Calculated properties

formula & space group & system & method & remark & result \\
\hline
Ga2PCl & Pmn21 & - & PBE & - & heat of formation -0.39 eV per atom \\
TiMoSi$_{2}$ (titanium molybdenum silicide) & No. 47 & - & SCAN & - & DOS within ~0.2 eV of E$_{F}$ 0.437 states/eV per atom; average v$_{F}$ 5.625 10⁵ m/s \\
Zn$_{3}$Sb$_{2}$ (zinc antimonide) & No. 224 & - & PBEsol & doubtful & DOS within ~0.2 eV of E$_{F}$ 0.283 states/eV per atom \\
Hf3Nb2Te10 & P-3m1 & on the lattice of Hf3V2Te10 & PBE+D3(BJ) & - & mean nearest-neighbour distance 2.829 Å; Nb-site bond length averaged over the 6 nearest neighbours 2.803 Å \\
TaNb5N6 & P-62m & -0.8% biaxial strain in the (0001) plane & CHGNet 0.3.0 (machine-learned potential) & - & volume 10.8 Å³ per atom \\
Cu$_{2}$NF & No. 115 & external pressure of 15 GPa & r2SCAN & - & DOS within ~0.2 eV of E$_{F}$ 0.289 states/eV per atom; average v$_{F}$ 3.791 10⁵ m/s \\
Hg$_{2}$ZnTe$_{3}$ (mercury zinc telluride) & No. 156 & - & PBE+D3(BJ) & - & heat of formation -0.19 eV per atom \\
WSSe & - & sheet & r2SCAN & - & average in-plane Young's modulus of the sheet 135.8 N/m \\
RbAu$_{3}$S$_{2}$ (rubidium gold sulfide) & No. 12 & - & PBE & without LO-TO splitting & top zone-centre optical mode 357 cm^-1 \\
CuAu-ordered GaAlN2 & P-4m2 & +4.5% shear strain between [110] and [001] & GW (G₀W₀@PBE) & - & calculated E$_{gap}$ 3.92 eV \\
PtNiCu intermetallic & No. 156 & - & MACE-MPA-0 (machine-learned potential) & - & wavenumber of the lowest-lying optical phonon at the Brillouin zone centre (negative if imaginary) 80.85 cm^-1 \\
PbHgS$_{2}$ (lead mercury sulfide) & No. 166 & external pressure of 2 GPa & LDA & - & change in cell volume -2.472 % \\